Calculated properties

gamma-selenium dioxide, [001]–[100] shear strain: +1.8% | rev-vdW-DF2 | theoretical band gap 3.4 eV
monoclinic GaNbHfC in Pm | PBEsol+DMFT | largest lasting moment of a d shell in the paramagnet 0.071 μB | largest instantaneous moment of a d shell 1.690 μB | mass enhancement of the quasiparticles 1.043
FeMn2Ni in P2/m, on the lattice of FePd2Ni | PBEsol+DMFT | theoretical band gap 0.0 eV
CaHgGe in P63/mmc | LDA | volume 23 Å³ per atom
orthorhombic magnesium orthotitanate in Imma, (010) in-plane biaxial strain of -1.6% | rigid-ion Morse (force field) | volume 11 Å³ per atom
monoclinic Zr2S3 in C2/m, -1.5% uniaxial deformation along [100] | PBEsol | theoretical band gap 0.0 eV
monoclinic CoAsO4 in C2/m | evGW0@PBEsol | theoretical smallest direct gap 3.111 eV
cubic AlPtSr in P213, same cell size and shape as SrPtGa | r2SCAN | theoretical band gap 0.0 eV
trigonal Yb6O6SeS2 in P-31m | r2SCAN | elastic constant C33 235.3 GPa | elastic constant C44 89.43 GPa | Poisson's ratio (Hill average) 0.264 | longitudinal speed of sound in a polycrystal 5.151 km/s | transverse speed of sound in a polycrystal 2.917 km/s | elastic Debye temperature 386.4 K
cubic Bi4Ag3La3 in I-43d | MACE-MPA-0 (machine-learned potential) | volume 28 Å³ per atom
monoclinic ordered Sn0.5Ge0.5Se in P21/c | r²SCAN0 | theoretical band gap 2.1 eV
triclinic C10H8Br2F2N2Pd in P-1 | HSE06 (remark: doubtful) | hole mass (harmonic mean over directions) 2.235 m_e
rhombohedral Co6Ta7 in R-3m, +3% uniaxial deformation along [0001] | EAM (force field) | energy relative to the unstrained cell 7.399 meV/atom | uniaxial stress, positive in tension 5.301 GPa
trigonal CdPb5SeTe5 in P3m1, same cell size and shape as Pb5ZnSeTe5 | TASK | electron effective mass 0.19 electron masses
orthorhombic Mo6Ta5Nb in Immm, [001]–[010] shear strain: +1.8% | PBEsol | density of states within about 0.4 eV of the Fermi level 0.711 states/eV per atom | energy relative to the unstrained cell 1.220 meV/atom | shear stress 1.293 GPa
tetragonal Hg2ZnMgTe4 in I-42m | MGGAC | electron effective mass 0.14 electron masses